DFT results

TaNbSi$_3$C$_5$ [P3m1, trigonal] by PBEsol+DMFT → maximum long-time d-shell magnetic moment in the paramagnetic phase 0.098 μ_B, maximum short-time (τ = 0) d-shell moment 1.628 μ_B
diiron silicide (Fe$_2$Si) [P$\bar{3}$m1, trigonal] by PBEsol+DMFT → maximum long-time d-shell magnetic moment in the paramagnetic phase 2.320 μ_B, maximum short-time (τ = 0) d-shell moment 2.588 μ_B
Fe6Pt5Ni [Immm], (001) surface, 11.2 Å film by PBEsol+DMFT → maximum long-time d-shell magnetic moment in the paramagnetic phase 2.888 μ_B, maximum short-time (τ = 0) d-shell moment 3.011 μ_B
C15 TiCr$_2$, manganese-for-titanium substitution, 1 in 8 by PBEsol+DMFT → maximum long-time d-shell magnetic moment in the paramagnetic phase 2.040 μ_B, maximum short-time (τ = 0) d-shell moment 2.855 μ_B
Ta$_2$VFe$_3$ [R$\bar{3}$m, rhombohedral], neutral antisite vanadium on the iron sublattice, 24-atom cell by PBEsol+DMFT → maximum long-time d-shell magnetic moment in the paramagnetic phase 0.633 μ_B, maximum short-time (τ = 0) d-shell moment 1.901 μ_B
C14 Laves phase TaCo$_2$ by PBEsol+DMFT → maximum long-time d-shell magnetic moment in the paramagnetic phase 0.364 μ_B, maximum short-time (τ = 0) d-shell moment 1.513 μ_B
Zr$_3$NiCu$_2$Al$_3$ [P31m, trigonal] by PBEsol+DMFT → maximum long-time d-shell magnetic moment in the paramagnetic phase 0.000 μ_B, maximum short-time (τ = 0) d-shell moment 1.000 μ_B
MnCoSn$_4$ [C2/m, monoclinic], iron-for-cobalt substitution, 1 in 4 by PBEsol+DMFT → maximum long-time d-shell magnetic moment in the paramagnetic phase 3.489 μ_B, maximum short-time (τ = 0) d-shell moment 3.631 μ_B
ZrTiAg(110) slab [P4/nmm, tetragonal], 9.8 Å film by PBEsol+DMFT → maximum long-time d-shell magnetic moment in the paramagnetic phase 0.400 μ_B, maximum short-time (τ = 0) d-shell moment 1.719 μ_B, quasiparticle mass enhancement 1.152
M-yttrium niobate, nickel-for-niobium substitution, 1 in 4 by PBEsol+DMFT → maximum long-time d-shell magnetic moment in the paramagnetic phase 0.517 μ_B, maximum short-time (τ = 0) d-shell moment 1.346 μ_B
HgCoC$_4$N$_4$S$_4$ [C2, monoclinic], neutral cobalt interstitial, 28-atom cell by PBEsol+DMFT → maximum long-time d-shell magnetic moment in the paramagnetic phase 2.758 μ_B, maximum short-time (τ = 0) d-shell moment 2.820 μ_B
MnYMg$_{14}$ [P-6m2], Li incorporated on the Mg sublattice (Li$_{Mg}$) (next to 12 Mg), substitution level 1/42 by PBEsol+DMFT → maximum long-time d-shell magnetic moment in the paramagnetic phase 3.643 μ_B, maximum short-time (τ = 0) d-shell moment 3.717 μ_B
NbCo4Pt [F-43m], neutral Pt-on-Co antisite, 24-atom cell by PBEsol+DMFT → maximum long-time d-shell magnetic moment in the paramagnetic phase 0.640 μ_B, maximum short-time (τ = 0) d-shell moment 1.745 μ_B
LiFeSn$_2$O$_6$ [C2/c, monoclinic] by PBEsol+DMFT (remark: not the ground state) → maximum long-time d-shell magnetic moment in the paramagnetic phase 4.731 μ_B, maximum short-time (τ = 0) d-shell moment 4.756 μ_B
NiIrCu$_{12}$ [P$\bar{1}$, triclinic] by PBEsol+DMFT → maximum long-time d-shell magnetic moment in the paramagnetic phase 0.240 μ_B, maximum short-time (τ = 0) d-shell moment 0.988 μ_B, quasiparticle mass enhancement 1.205
NbCo4Ni [F-43m], neutral Nb-on-Ni antisite, 24-atom cell by PBEsol+DMFT → maximum long-time d-shell magnetic moment in the paramagnetic phase 0.408 μ_B, maximum short-time (τ = 0) d-shell moment 1.755 μ_B
NbWTi2O8 [Cmm2] by PBEsol+DMFT → maximum long-time d-shell magnetic moment in the paramagnetic phase 0.152 μ_B, maximum short-time (τ = 0) d-shell moment 1.410 μ_B
Sr$_2$CoO$_2$Cl$_2$ [I4/mmm, tetragonal] by PBEsol+DMFT → maximum long-time d-shell magnetic moment in the paramagnetic phase 2.856 μ_B, maximum short-time (τ = 0) d-shell moment 2.886 μ_B
Mn$_2$FeCo(100) slab [I4/mmm, tetragonal], 3.4 Å film by PBEsol+DMFT → maximum long-time d-shell magnetic moment in the paramagnetic phase 3.716 μ_B, maximum short-time (τ = 0) d-shell moment 3.830 μ_B
Mn$_3$Pt$_{12}$Sn [P4/mmm, tetragonal], neutral missing platinum atom (site 1 of 5), 32-atom cell by PBEsol+DMFT → maximum long-time d-shell magnetic moment in the paramagnetic phase 3.932 μ_B, maximum short-time (τ = 0) d-shell moment 4.047 μ_B
CoPt$_2$Rh$_{12}$ [I4/m, tetragonal] by PBEsol+DMFT → maximum long-time d-shell magnetic moment in the paramagnetic phase 1.198 μ_B, maximum short-time (τ = 0) d-shell moment 1.819 μ_B, quasiparticle mass enhancement 1.480
niobium disulfide (NbS$_2$) [R$\bar{3}$m, rhombohedral] by PBEsol+DMFT → maximum long-time d-shell magnetic moment in the paramagnetic phase 0.151 μ_B, maximum short-time (τ = 0) d-shell moment 1.675 μ_B, quasiparticle mass enhancement 1.117
Cu2ZnSiSe4 [Pmn21], Ni substituting for Si, 1 in 4 by PBEsol+DMFT → maximum long-time d-shell magnetic moment in the paramagnetic phase 0.395 μ_B, maximum short-time (τ = 0) d-shell moment 1.018 μ_B
La$_2$MnPt$_4$Si$_3$ [P$\bar{4}$m2, tetragonal] by PBEsol+DMFT (remark: not the ground state) → maximum long-time d-shell magnetic moment in the paramagnetic phase 3.575 μ_B, maximum short-time (τ = 0) d-shell moment 3.727 μ_B
IrRh$_2$Zn [I$\bar{4}$m2, tetragonal] by PBEsol+DMFT → maximum long-time d-shell magnetic moment in the paramagnetic phase 0.074 μ_B, maximum short-time (τ = 0) d-shell moment 1.235 μ_B, quasiparticle mass enhancement 1.096
Mo$_4$S$_3$SeTe$_4$ [P3m1, trigonal] by PBEsol+DMFT → maximum long-time d-shell magnetic moment in the paramagnetic phase 0.095 μ_B, maximum short-time (τ = 0) d-shell moment 1.771 μ_B
SrMnTeO6 [P312], neutral O interstitial, 27-atom cell by PBEsol+DMFT → maximum long-time d-shell magnetic moment in the paramagnetic phase 2.970 μ_B, maximum short-time (τ = 0) d-shell moment 3.171 μ_B
Mg$_2$ZrTi, (110)-cut slab, about 8 Å thick, with Ag for the outermost Mg by PBEsol+DMFT → maximum long-time d-shell magnetic moment in the paramagnetic phase 0.631 μ_B, maximum short-time (τ = 0) d-shell moment 1.788 μ_B, quasiparticle mass enhancement 1.266
MnFe$_5$Al$_6$ [Cmmm, orthorhombic] by PBEsol+DMFT → maximum long-time d-shell magnetic moment in the paramagnetic phase 2.498 μ_B, maximum short-time (τ = 0) d-shell moment 2.858 μ_B
Ti$_2$FeIr [P4/mmm, tetragonal] by PBEsol+DMFT → maximum long-time d-shell magnetic moment in the paramagnetic phase 0.632 μ_B, maximum short-time (τ = 0) d-shell moment 1.774 μ_B
TaV$_2$Ni$_6$Zn$_3$ [Cmmm, orthorhombic] by PBEsol+DMFT → maximum long-time d-shell magnetic moment in the paramagnetic phase 0.343 μ_B, maximum short-time (τ = 0) d-shell moment 1.919 μ_B, quasiparticle mass enhancement 1.365
Ni$_2$SeS$_3$ [P$\bar{3}$m1, trigonal] by PBEsol+DMFT → maximum long-time d-shell magnetic moment in the paramagnetic phase 0.107 μ_B, maximum short-time (τ = 0) d-shell moment 1.111 μ_B, quasiparticle mass enhancement 1.150